DFT results

Formula & Case & Method & Remark & Result \\
\hline
hydroxylated monoclinic ZrO₂(1̄11) surface (4.5 bridging OH/nm²) & surface Zr atom (bonded to 7 O, and to O of the adsorbate; 1.5 Å below the adsorbate-free surface's top heavy atom) beside reacted tBuCOOH (split into C5H9O2 (on Zr) and H (on O)), surface concentration Γ = 0.75 nm⁻² & HSE06 ΔSCF on r2SCAN+rVV10 geometries & its lab check passed, but had no case like this; its calibration, in a metal, may not carry over; other products may be lower; less sure for a transition metal in a compound & Zr 3d5/2 BE (vs. E_vac of the adsorbate-free surface, one-point calibration to experiment) 186.72 eV \\
(2×1)-reconstructed Si(100) surface with one Si–OH and one Si–H per dimer, all Si–OH on the same side of the row & Zr atom (in C8H25N4Zr; bonded to 4 N, and to O of the surface) of reacted Zr(NMe2)4 (turned into C8H25N4Zr (with H from the slab, on O)), surface concentration Γ = 0.85 nm⁻² & HSE06 ΔSCF on r2SCAN+rVV10 geometries & its lab check passed, but had no case like this; its calibration, in a metal, may not carry over; other products may be lower; less sure, as electrons probably drifted into a level that the hole pulls down; less sure for a transition metal in a compound & Zr 3d5/2 BE (vs. E_vac of the adsorbate-free surface, one-point calibration to experiment) 185.12 eV \\
α-cristobalite SiO₂(101) surface with 4.9 single silanol groups per nm² & Zr atom (in C6H20HfN3O3Zr; bonded to 2 O and 3 N) of the adsorbed product of the step Hf-O-H* + Zr(NMe2)4 → Hf-O-Zr(NMe2)3* + HNMe2 (earlier: HfCl4 binds at O-H and loses Cl as HCl, then H2O replaces the grafted group's Cl with OH, releasing HCl (three times)), surface concentration Γ = 0.61 nm⁻² & PBEsol ΔSCF on r2SCAN+rVV10 geometries & its lab check passed, but had no case like this; its calibration, in a metal, may not carry over; the product may have lower forms; less sure for a transition metal in a compound & Zr 3d5/2 BE (vs. E_vac of the adsorbate-free surface, one-point calibration to experiment) 185.61 eV \\
Mo(110), with half a layer of O in threefold hollows (2×1) & Zr atom (in C9H17N2Zr; bonded to 2 N and 5 C, and to 2 O of the surface) of reacted ZrCp(NMe2)3 (split into C9H17N2Zr (on Mo and O) and C2H6N (on Mo)), coverage 0.89 per nm² & r2SCAN ΔSCF on r2SCAN+rVV10 geometries & its lab check passed, but had no case like this; its calibration, in a metal, may not carry over; other products may be lower; less sure for a transition metal in a compound & binding energy of the Zr 3d5/2 photoemission line (zero at the Fermi level, calibrated using one measured line) 180.93 eV \\